Calculated properties

fergusonite LuTaO4 (C2/c), S_O (3-fold site), 1 in 16 / DFT-PBEsol / calculated largest spacing between adjacent energy levels near the Fermi level: 2.994 eV / calculated HOMO-LUMO gap: 2.994 eV
scandium bismuth carbide (Sc3BiC) (R-3m) / DFT-HSE06 / calculated band gap: 0.0 eV
Ba-Ni compound BaNi3 (P63/mmc), Sr_Ba, 1 in 8 / DFT-r2SCAN / substitutional energy: 0.0 eV
Mg-Mn-Ga compound Mg6MnGa2, (10-10) thin film, about 14 Å thick (on the ordered crystal's own axes), with Sn for the outermost Ga / DFT-r2SCAN / density of electronic states g(E) within roughly 0.2 eV on either side of the Fermi level: 0.508 states/eV per atom / near-E_F spin polarization: -30.29 % / largest local magnetic moment (spin contribution): 3.824 μB
Ca2HfO4 (Pbam), (100) surface, 11.4 Å film / DFT-HSE06 / calculated band gap: 3.7 eV
Ti-Ga compound Ti3Ga2 (C2/m) / DFT-PBEsol / unit-cell edge length a: 7.634 Å / unit-cell edge length b: 4.411 Å / lattice parameter c: 5.275 Å / mass density: 6.039 g/cc / mean nearest-neighbor separation: 2.634 Å / average distance d_avg from Ga to the 14 nearest atoms: 2.913 Å
Ti3Ru (Cmcm), Ni substituting for Ru, 1 in 8 / DFT-r2SCAN / density of electronic states g(E) within roughly 0.4 eV on either side of the Fermi level: 0.924 states/eV per atom
Al2B3P4As (R3m) / evGW0@PBEsol / calculated largest spacing between adjacent energy levels near the Fermi level: 1.135 eV / calculated HOMO-LUMO gap: 1.135 eV
Sr-Ca-Zn compound SrCa3Zn (Cm), (010) slab, 6.2 Å film / DFT-HSE06 (remark: doubtful: it includes the strain energy of another functional's geometry) / surface energy γ: 0.5 J/m^2
Fe-Mo-Mn compound Fe2MoMn (Immm) / GAM (remark: doubtful) / density of electronic states g(E) within roughly 0.4 eV on either side of the Fermi level: 0.926 states/eV per atom / near-E_F spin polarization: 11.71 % / largest local magnetic moment (spin contribution): 2.905 μB
ScTiNi4AlGa (Imm2) / DFT-PBEsol / average volume per atom: 13 A^3/atom
lanthanum yttrium tantalum oxide (LaYTa2O8) (C2) / DFT-PBEsol / average volume per atom: 13 A^3/atom
tungsten molybdenum sulfide (WMo2S6) (Cm) / DFT (LDA) / orientationally averaged effective hole mass (harmonic average): 0.805 m_e
Mg-Sc-Ir compound MgSc2Ir (Fm-3m) / DFT-PBEsol / average volume per atom: 18 A^3/atom
Ag-Ga compound Ag8Ga (I4/mmm), (100) slab, 8.5 Å film / DFT-HSE06 (remark: doubtful: it includes the strain energy of another functional's geometry) / surface energy γ: 0.9 J/m^2
InAl5N3As3 (Cm), P_As (site 2 of 3), 1 in 9 / DFT-r2SCAN / calculated HOMO-LUMO gap: 0.195 eV